| Formula | System | Method | Remark | Result |
|---|---|---|---|---|
| heavily doped GaAs (F-43m) with 1.56% substitution of Ga by Si ([Si] = 3.4×10²⁰ cm⁻³) | neutral dopants on a regular lattice, r2SCAN cell of the dopant-free crystal | r²SCAN | the same calculation in HSE06 missed its lab check | relative shift in the optical (conductivity) effective mass caused by the spin–orbit interaction (undoped host, rigid-band model, matched electron concentration) 1 % |
| antimony-doped 4H-SiC (P6_3mc) with [Sb_Si] = 3.8×10²⁰ cm⁻³ (0.781% of that sublattice) | periodic array of neutral dopants, site beside 4 C (hexagonal), at the undoped r2SCAN lattice, site symmetry 3m | r²SCAN | the same calculation in HSE06 missed its lab check; another form is close in energy, and other methods may prefer it | relative shift in the optical (conductivity) effective mass caused by the spin–orbit interaction (undoped host, rigid-band model, matched electron concentration) 0.0 % |
| GaN (P63mc) with Sn on 2.78% of the Ga sites (1.2×10²¹ cm⁻³) | periodic array of neutral dopants, at the undoped r2SCAN lattice | r²SCAN | the same calculation in HSE06 missed its lab check | relative shift in the optical (conductivity) effective mass caused by the spin–orbit interaction (undoped host, rigid-band model, matched electron concentration) 0.0 % |
| Ge (Fd-3m) with Bi on 1.56% of the Ge sites (6.8×10²⁰ cm⁻³) | periodic array of neutral dopants, at the undoped r2SCAN lattice, conduction band edge taken at L | r²SCAN | the same calculation in HSE06 missed its lab check | relative shift in the optical (conductivity) effective mass caused by the spin–orbit interaction (undoped host, rigid-band model, matched electron concentration) 0.0 % |
| Si3Ge in the P-4m2 structure with 0.694% substitution of Si by As (2.5×10²⁰ cm⁻³) | ordered alloy, periodic array of neutral dopants, site beside 2 Si and 2 Ge, at the undoped r2SCAN lattice, site symmetry mm2 | r²SCAN | the same calculation in HSE06 missed its lab check; another form is close in energy, and other methods may prefer it | relative shift in the optical (conductivity) effective mass caused by the spin–orbit interaction (undoped host, rigid-band model, matched electron concentration) 0.0 % |
| SnO2 (P42/mnm) with Br on 3.12% of the O sites (1.7×10²¹ cm⁻³) | periodic array of neutral dopants, at the undoped r2SCAN lattice, site symmetry m | r²SCAN | the same calculation in HSE06 missed its lab check; another form is close in energy, and other methods may prefer it | relative shift in the optical (conductivity) effective mass caused by the spin–orbit interaction (undoped host, rigid-band model, matched electron concentration) 0.0 % |
| 2H-MoSe2 (space group P63/mmc) with P replacing 1.56% of the Se atoms (5.0×10²⁰ cm⁻³) | neutral impurities arranged periodically in the bulk layered host, at the pure host's r2SCAN+rVV10 lattice constants | r2SCAN on r2SCAN+rVV10 geometries | the same calculation in HSE06 missed its lab check | spin-orbit-induced change in the Drude effective mass of the dopant-free host with the same number of holes in rigid bands 0.0 % |
| 2H-WSe2 (P63/mmc) with Nb on 3.12% of the W sites (5.0×10²⁰ cm⁻³) | bulk layered crystal, periodic array of neutral dopants, at the undoped r2SCAN+rVV10 lattice | r2SCAN on r2SCAN+rVV10 geometries | the same calculation in HSE06 missed its lab check | spin-orbit-induced change in the Drude effective mass of the dopant-free host with the same number of holes in rigid bands -17 % |